Q: What does PBEsol give for RbAgB2F8 (#38) (remark: doubtful: the cell and its end members may not have kept one structure)?
A: The mixing energy relative to RbBF4 and AgBF4 in the Cmcm structure is 22.55 meV/atom.